{"formula": "PtSnS2Se2", "sg": "Pm", "case": "P on the Se site (next to 2 Pt and 1 Sn), 1 in 8", "xc": "PBE+D3(BJ)", "lattice constant a [Å]": 5.147, "lattice constant b [Å]": 3.743, "lattice constant c [Å]": 6.427, "mean distance from the doped site to its 3 nearest neighbours [Å]": 2.455, "change in volume per atom [%]": -3.314}
{"formula": "NiPtRu2", "sg": "P4mm", "xc": "PBE", "lattice constant a [Å]": 2.697, "lattice constant c [Å]": 7.464, "density [g/cm³]": 13.95, "mean distance to the nearest neighbour [Å]": 2.629, "shortest distance between two atoms [Å]": 2.611}
{"formula": "ordered Ge0.5Si2.5N4", "sg": "Pm", "case": "Al on the Si site (site 4 of 5), 20% Al", "xc": "HSEsol", "computed widest gap near the Fermi level [eV]": 4.476, "computed gap between filled and empty levels [eV]": 0.000, "largest spin moment on one atom [μB]": 0.333}
{"formula": "ordered In0.5Ga0.5As(11-20) slab", "sg": "R3m", "case": "6.3 Å film", "xc": "PBE", "electron affinity [eV]": 4.49}